Task: estimate the PBEsol ΔSCF on r2SCAN+rVV10 geometries result for a Cl atom (bonded to Cu of the surface) of reacted SiHCl3 (split into Cl2HSi (on Cu and O) and Cl (on Cu)) on bare Cu2O(111) (coverage 0.81 per nm²) (remark: not checked against measurements; another termination may be more stable; the surface is metastable, as it has a lower form; includes a rearrangement of the slab; other products may be lower).
Answer: Cl 2p3/2 XPS chemical shift referenced to the Cl atom bonded to Si in the free SiHCl$_{3}$ molecule -3.37 eV

Task: estimate the harmonic transition-state theory on optB88-vdW//rev-vdW-DF2 result for the reaction Ni(Me-amd)2* → Ni(CH3NC(CH3)NCH2)(Me-amd)* + H* on Ni(111) (Me-amd: N,N'-dimethylacetamidinate) (remark: the same calculation in rev-vdW-DF2 missed its lab check on barriers).
Answer: log10 of the forward rate constant in s⁻¹ at 200 °C 7.0, log10 of the forward rate constant in s⁻¹ at 300 °C 8.1, log10 of the forward rate constant in s⁻¹ at 400 °C 8.9, 300 °C reverse rate constant per site at unit coverages, log10(k/s⁻¹) 5.9 and common logarithm of the reaction probability per molecule striking the surface from the gas at 300 °C 0.0

Task: estimate the HSE06 on r2SCAN+rVV10 geometries result for the (100) 180° domain wall in orthorhombic Pca21 HfO$_{2}$ (-3% a-axis and 0% b-axis strain transverse to the polar axis, tetragonal pattern maintained, polar layers half a cell out of registry) (remark: not checked against measurements; the cell's two walls differ).
Answer: coherent domain-wall motion barrier per step, with O kept in its cation tetrahedron 1.9 mJ/m²

Q: What does HSE06-D3(BJ)//r2SCAN+rVV10 give for the etch step (*O)2Si(CH3)2 + HF(g) + NH3(g) → (*O)2SiF(CH3) + CH4(g) + NH3(g) (HF replacing CH3, with NH3 as the proton's relay) on SiO$_{2}$ (amorphous, Si-CH$_{3}$ coverage 4.1 nm⁻²) (at the Si atom initially bonded to two O (1.64, 1.65 Å) and two C (1.84, 1.85 Å), 1.84 Å bond cleaved, 1.45 nm² surface cell) (remark: not checked against measurements; one patch of a glass that a learned potential made; one site of one small amorphous model)?
A: The simultaneous adsorption energy of both reactant molecules (below zero when bound) is -1.21 eV.

Task: estimate the r2SCAN+rVV10 on rescaled rev-vdW-DF2 geometries result for inward diffusion of N at the Al-terminated Al3Ti(110) surface (the most weakly bound atom of an adsorbed layer of 5.7 N atoms/nm² (4 per cell), with the others left on the surface, from its most stable site up to 2.15 Å deep to that 2.15 to 5 Å deep) (remark: not checked against measurements; a lower route may have been missed).
Answer: overall activation barrier E$_{a}$ (not ZPE-corrected) 1.27 eV

Q: What does PBE0-D3(BJ)/SMD//B3LYP-D4 give for the aqueous cleavage of the In-P bond of In(OH)2(H2O)-PH2 (a cluster model of InP) by water (3 further explicit waters, in pure water, hydrolysis) (remark: this method missed its lab check; no saddle was found, so a constrained structure stands in for it; includes the metal's uptake of water; the metal may hold too few waters)?
A: The ΔG‡(TS2) with respect to the separated reactants for In–P bond scission at 25 °C is 38.0 kJ mol⁻¹.

Q: What does PBEsol give for wurtzite CuBr, 180° domain wall, (21$\bar{3}$0) wall plane (stepped IDB* (a kink each 2½ cells), propagating through movement of those kinks) (remark: not checked against measurements; the functionals may have ended in unlike forms of the wall)?
A: The domain wall formation energy per unit area is -9 mJ/m².

Task: estimate the HISS result for an As dangling bond (backed by one Al, one Ga and one In) with added SH near the interface of Al2O3 on As-terminated In0.5Ga0.5As(001) (1.1 Å into the In0.5Ga0.5As from interface 1, the upper As-terminated (001) face of In0.5Ga0.5As against Al2O3) (remark: one site in one model; shallow levels aren't counted; a lower structure may be missing; the passivant doesn't stay bonded at the defect; the defect moves or rebonds away from this site).
Answer: stable charge state across the In$_{0.5}$Ga$_{0.5}$As band gap 0.00 e

Task: estimate the RPBE//rev-vdW-DF2 result for the decomposition Al(CH$_{3}$CH(CH$_{2}$)CH$_{3}$)3(a) → Al(CH$_{3}$CH(CH$_{2}$)CH$_{3}$)2(a) + CH$_{3}$CH(CH$_{2}$)CH$_{3}$(a) on pre-covered Al/Sc-terminated Al$_{3}$Sc(111), 6.9 Br nm⁻² (2.03 nm² surface supercell) (remark: the reactant is unbound in this method, so this means little).
Answer: activation energy from the adsorbed reactant 1.67 eV

Q: What does LAK ΔSCF on r2SCAN geometries give for an O atom (of a hydroxyl; neighbours In at 2.18 Å (which has 6 O), In at 2.20 Å (6 O), In at 2.24 Å (6 O); H at 1.022 Å; 1.02 Å from the defect) at interstitial H (charge +1; as a hydroxyl; nearest metals In at 2.4 Å, In at 2.4 Å, In at 2.8 Å, In at 2.9 Å and In at 2.9 Å) in indium gallium oxide (amorphous, 3 In per 1 Ga) (remark: a learned potential made the glass; without the cell's charged background, about 0.2 eV higher per unit of positive charge)?
A: The O 1s core-level binding energy shift relative to the O average in the defect-free film is 1.28 eV.

Task: estimate the RPBE on r2SCAN geometries result for P on Ti's site in amorphous TiSi (mean over sites) (remark: not checked against measurements; a learned potential made the glass; other atoms move most in some hops; some hops don't start from their lowest state; some hops differ from the host atom's; sites were chosen for an easy hop of the host's atom).
Answer: activation energy of the vacancy hop relative to that of Ti itself (difference in barriers minus vacancy binding) -0.16 eV

Task: estimate the HSE06 ΔSCF on r2SCAN geometries result for a Zn atom (neighbours O at 1.93, 1.94 and 2.05 Å; H at 1.62 Å; nearest metal Ga at 3.11 Å; 1.62 Å from the defect) at an O vacancy holding one H (charge -1; as H on metal; the missing O was bonded to 2 Ga and 1 Zn; nearest metals Ga at 1.5 Å, Ga at 1.7 Å, Zn at 2.3 Å, Ga at 3.2 Å and Ga at 3.3 Å) in amorphous In-Ga-Zn oxide (In:Ga:Zn = 1:3:2) (remark: not checked against measurements; a learned potential made the glass; metals trap two of the electrons, and in HSE06 such forms are almost never as stable as charge +1; without the cell's charged background, about 0.2 eV higher per unit of positive charge).
Answer: Zn 2p core-level binding energy shift relative to the Zn average in the defect-free film -0.28 eV

Q: What does r2SCAN+rVV10 give for Ag substituting for Cu at the coincidence interface of Al-terminated θ-CuAl$_{2}$(001) with two sheets of graphene (1.08 nm² per solute atom, 3:20 coincidence of surface unit cells, 15° in-plane rotation, strain in graphene of 3.5% and -0.4%) (remark: not checked against measurements; an idealized interface, with no sites tried inside the graphene)?
A: The fracture-surface segregation energy of a substitutional solute relative to bulk CuAl$_{2}$, solute on the CuAl$_{2}$ side (negative if bound) is -0.39 eV.

Q: What does HSE06-D3(BJ)//r2SCAN+rVV10 with a CCSD(T) cluster correction give for the reaction N-H* + AlMeCl2 → N-AlCl2* + CH4 (first ligand exchange) on β-Si$_{3}$N$_{4}$(0001) terminated with 6.0 NH$_{2}$ and 6.0 NH groups per nm² (1.50 nm² surface cell) (remark: not checked against measurements)?
A: The energy change on reactant adsorption (adsorbed minus separated) is -2.20 eV, the reaction energy with reactants and products at infinite separation is -1.48 eV, the E(adsorbed products before desorption) − E(separated reactants) is -1.64 eV and the desorption energy of the gaseous byproduct is 0.16 eV.

Task: estimate the r2SCAN+rVV10//rev-vdW-DF2 result for CHCCHCC adsorbed on the I-precovered (3.3 nm⁻²), Al/Co-terminated CoAl(110) surface (0.91 nm² surface supercell) (remark: the same calculation in rev-vdW-DF2 missed its lab check on clean surfaces; the slab's lower magnetic state isn't used).
Answer: formation energy referenced to gas-phase CH$_{4}$ and H$_{2}$ 7.36 eV and adsorption energy relative to that on the clean surface (positive = destabilized) 0.93 eV

Q: What does r²SCAN give for In-site Mg complexed with P-site S in ZB InP (charge state 0) (remark: such values missed their lab check, which had only other elements; one k-point can split like atoms by about 0.3 eV)?
A: The initial-state P 2p core-level shift (CLS) in binding energy vs. pristine bulk, mean over 3 atoms 3.2 Å from the defect centre is -0.45 eV, the initial-state In 3d core-level shift (CLS) in binding energy vs. pristine bulk, mean over 3 atoms 3.3 Å from the defect centre is 0.42 eV, the initial-state In 3d core-level shift (CLS) in binding energy vs. pristine bulk, mean over 6 atoms 4.4 Å from the defect centre is -0.08 eV and the initial-state P 2p core-level shift (CLS) in binding energy vs. pristine bulk, mean over 2 atoms 5.2 Å from the defect centre is 0.11 eV.

Task: estimate the HSE06 result for La-site Sr in hexagonal La$_{2}$O$_{3}$ in #164 (spin state with total moment 2 μB for defect charge +1 and 1 μB for defect charge 0) (remark: the same atoms are lower as another defect; the host itself traps this carrier about as well).
Answer: transition level ε(+1/0) measured from the VBM 0.39 eV and transition level ε(+1/0) measured down from the CBM 4.84 eV

Task: estimate the optB88-vdW//rev-vdW-DF2 result for bond scission SiH$_{3}$CH$_{3}$* → SiH$_{2}$CH$_{3}$* + H* on Ni/Si-terminated NiSi(111) bearing 1.9 coadsorbed dimethylaminopropoxide (dmap) per nm² (1.54 nm² cell, dmap: 1-dimethylamino-2-propoxide) (remark: the same calculation in rev-vdW-DF2 missed its lab check on clean surfaces' barriers; the layer has a lower arrangement that the search missed; the saddle has no imaginary mode on a rigid slab; the barrier may be too low, as DFT didn't follow the whole path; any barrier to entering the layer is left out).
Answer: transition-state energy referenced to the vapor-phase reactant -0.37 eV

Task: estimate the RPBE on r2SCAN geometries result for Au impurity in ZrB$_{2}$ in #191 (Δμ$_{i}$ ≤ 0 and vacancy E$_{f}$ ≥ 0 as the only bounds on the rich limits, no limits from other compounds) (remark: the same calculation in r2SCAN missed its lab check; may not be converged with the cell's size; this route is in doubt).
Answer: equilibrium activation energy for diffusion by the Zr vacancy mechanism, relative to its most stable site (Zr-rich limit) 12.15 eV and equilibrium E$_{a}$ for Zr-vacancy-assisted diffusion from the ground-state site, B-rich 6.09 eV

Task: estimate the r2SCAN molecular dynamics result for the recoil ejection of O from the surface of Ir(111), with a quarter layer of O in fcc hollows (2×2) (kick along the outward normal to the O atom, which has 3 O-Ir bonds to the surface and is outermost, 1.02 nm² cell at 0 K, one trajectory after a recoil of 4.96 eV).
Answer: peak magnitude of the restoring force acting on the O recoil 4.43 eV/Å, O height change z − z$_{0}$ at the peak restoring force 0.62 Å, angle between the flight direction and the surface normal as the O comes clear 5 °, kinetic energy of O parallel to the surface at the moment of escape 0.00 eV, slab KE as O clears the surface 0.18 eV and maximum atomic displacement in the slab as the O atom clears the surface 0.10 Å

Q: What does HSE06 on r2SCAN geometries give for an O atom (neighbours In at 2.15 Å (which has 6 O), In at 2.15 Å (5 O), In at 2.21 Å (6 O), In at 2.38 Å (4 O); 3.65 Å from the defect) at an O vacancy holding one H (charge 0; as H on metal; the missing O was bonded to 2 In and 2 Zn; nearest metals Zn at 1.9 Å, In at 2.3 Å, In at 2.3 Å, Zn at 2.5 Å and Zn at 3.1 Å) in a-InGaZnO (In:Ga:Zn = 3:1:1) (remark: a learned potential made the glass; it may ionize in a larger cell; this form is never the stable one in HSE06)?
A: The s contribution to the local spin moment in the PAW sphere is 0.006 electrons and the n$_{p}$↑ − n$_{p}$↓ within the atomic PAW sphere is 0.026 electrons.

Task: estimate the r²SCAN result for an In atom (bonded to 6 O; 3.76 Å from the defect) at interstitial H (charge +1; as a hydroxyl; nearest metals In at 2.6 Å, Zn at 2.6 Å, In at 2.7 Å, In at 2.7 Å and In at 3.0 Å) in indium zinc oxide (amorphous, 2 In per 1 Zn) (remark: such values missed their lab check, which had only other elements; a learned potential made the glass; includes a lasting rearrangement of the glass).
Answer: QCC C_Q for In-115 -198 MHz and quadrupole asymmetry parameter η 0.82

Task: estimate the r²SCAN result for P on B's site at the B core of the 90° Shockley partial in BAs in F-43m (Burgers vector 1/6⟨112⟩, line along ⟨110⟩, glide plane (111), core structure: glide set, with the double-period reconstruction, one defect per 13.5 Å of line) (remark: not checked against measurements).
Answer: (+2/+1) transition level above the bulk valence band maximum for the defect in bulk material 0.65 eV and (+1/0) transition level above the bulk valence band maximum for the defect in bulk material 1.06 eV

Q: What does r²SCAN give for Hf$_{0.5}$Zr$_{0.5}$O$_{2}$:Zn (Pca2₁, 3.12% cation-site substitution, 1.56% of O sites vacant for charge balance) (film orientation (111), biaxial strain +2%, alloy model: one Zr$_{16}$Hf$_{15}$ZnO$_{63}$ SQS, domain state: single, tensor axes: 1 = long axis, 3 = P direction from the fluorite reference) (remark: not checked against measurements)?
A: The C$_{11}$ is 245 GPa, the C$_{22}$ is 362 GPa, the C$_{33}$ is 367 GPa, the C$_{23}$ is 111 GPa, the C$_{13}$ is 62 GPa and the C$_{12}$ is 84 GPa.